Computed values

When the 4H polytype of SiC containing 10^18.8 Al dopant atoms/cm³ after growth at 2200 °C in a 10^−1 bar hydrogen ambient with anion share 0.9 is calculated with our DFT code (r2SCAN) (remark: hydrogen from H2 or its compound with the anion, whichever gives it the lower chemical potential; in holes, at the solubility limit), the base-10 logarithm of the doping limit per cm³ is 20.64.
We ran VASP (PBEsol with hybrid band edges) on the 4H polytype of SiC containing 10^18.5 Ga dopant atoms/cm³ after growth at 2200 °C with anion share 0.8 (remark: in holes, at the solubility limit) and found that its base-10 logarithm of the doping limit per cm³ is 15.70.
When GaAs, doped with 10^17.4 cm⁻³ Be, grown at 600 °C with anion share 0.5 is calculated with HSE (33% exact exchange) defect and phase energies with PBEsol corrections in mass action (remark: in holes, at the solubility limit), the base-10 logarithm of the doping limit per cm³ is 19.53.
We ran VASP (PBEsol with hybrid band edges) on GaAs, doped with 10^18.5 cm⁻³ Zn, grown at 850 °C with anion share 0 (remark: in holes, at the solubility limit) and found that its base-10 logarithm of the doping limit per cm³ is 19.31.
When GaSb, doped with 10^16.5 cm⁻³ Be, grown at 700 °C with anion share 1 is calculated with VASP (PBEsol with hybrid band edges) (remark: in holes, at the solubility limit), the base-10 logarithm of the doping limit per cm³ is 20.13.